First-principles data

Calculations on Bi2Mg4AsPO12 [Amm2] (at 6 GPa) with r2SCAN meta-GGA yield an average volume per atom of 12.0 Å³/atom.
Calculations on Cs2Rb2BeAsP [R3m] (+0.75% biaxial strain in the (0001) plane) with r2SCAN meta-GGA yield an out-of-plane strain normal to (0001) of -0.318 %.